DFT results

Meep, on r²SCAN run on perovskite SrRhO3 (Pnma) finished: wire-grid extinction ratio at 365 nm = 9.1 dB, wire-grid transmittance at 365 nm = 60 %
r²SCAN+U run on MgCo2(AsO4)2 (C2/m) finished: bulk modulus = 147 GPa